First-principles data

Nb3Mo13 [No. 38], Re(Mo) (site 6 of 7), 1 of 26 replaced by r2SCAN -> lattice parameter a 8.971 Å, lattice constant b 6.362 Å, c lattice constant 8.970 Å, average distance from the dopant site to its 8 nearest neighbors 2.742 Å, per-atom volume change ΔV/V_0 -0.166 %
Nb4SnSe8 [F-43m], Sb substituting for Sn, 1 in 4 by r2SCAN -> lattice parameter a 10.68 Å, average distance from the dopant site to its 4 nearest neighbors 2.703 Å, per-atom volume change ΔV/V_0 0.805 %
MgPdAu6 [No. 69] by r2SCAN -> lattice parameter a 5.780 Å, lattice constant b 8.128 Å, c lattice constant 11.62 Å, mass density 15.97 g cm⁻³, mean nearest-neighbour distance 2.857 Å, shortest nearest-neighbor distance 2.835 Å
Sc2GaAlN4 [No. 1] by r2SCAN -> lattice parameter a 3.066 Å, lattice constant b 5.308 Å, c lattice constant 5.330 Å, mass density 4.917 g cm⁻³, mean nearest-neighbour distance 2.110 Å, mean interatomic distance between aluminum and its 6 nearest neighbouring atoms 2.109 Å
CoMnO3 [R-3], Fe substituting for Mn, 1 in 8 by r2SCAN -> lattice parameter a 4.915 Å, c lattice constant 13.62 Å, average distance from the dopant site to its 6 nearest neighbors 1.993 Å, per-atom volume change ΔV/V_0 0.322 %
ZnGaAlS4 [No. 82], Hg(Zn), 1 of 5 replaced by HSE06 -> lattice parameter a 5.381 Å, c lattice constant 10.41 Å, average distance from the dopant site to its 4 nearest neighbors 2.538 Å, per-atom volume change ΔV/V_0 1.656 %
Ga7AlSe6S2 [P3m1], Bi substituting for S (next to 3 Ga), 1 in 6 by r2SCAN+D3(BJ) -> lattice parameter a 3.749 Å, c lattice constant 31.76 Å, average distance from the dopant site to its 3 nearest neighbors 2.642 Å, per-atom volume change ΔV/V_0 1.635 %
RhBiS2 [R-3m], Mn substituting for Rh, 25% Mn by r2SCAN -> lattice parameter a 3.527 Å, c lattice constant 24.37 Å, average distance from the dopant site to its 6 nearest neighbors 2.412 Å, per-atom volume change ΔV/V_0 0.392 %
wurtzite gallium arsenide [No. 186], Ru(Ga), 1 of 24 replaced by r2SCAN -> lattice parameter a 3.983 Å, c lattice constant 6.608 Å, average distance from the dopant site to its 4 nearest neighbors 2.372 Å, per-atom volume change ΔV/V_0 -0.164 %
HfSn4SSe9, P(Se) (site 2 of 9) in a sheet, 1 of 18 replaced by r2SCAN -> lattice parameter a 3.778 Å, lattice constant b 16.68 Å, z_max − z_min of the atomic positions 3.297 Å, average distance from the dopant site to its 3 nearest neighbors 2.583 Å, per-atom area change ΔA/A_0 -0.556 %
Mg4Rh7As6 [No. 229], Mn(Mg), 1 of 8 replaced by r2SCAN -> lattice parameter a 8.079 Å, average distance from the dopant site to its 12 nearest neighbors 2.867 Å, per-atom volume change ΔV/V_0 -0.193 %
Ba2MnZn2As2O2 [No. 139] by PBEsol -> lattice parameter a 4.170 Å, c lattice constant 19.09 Å; vs measured: a = 4.243, c = 19.509 Å (Sr2Mn2As2O2 type, neutron diffraction)